DFT results

[MACE-MPA-0 (machine-learned potential)] SnGeTe2 (P4/mmm): maximum zone-centre phonon frequency ω_max of the modelled cell = 103.3 cm⁻¹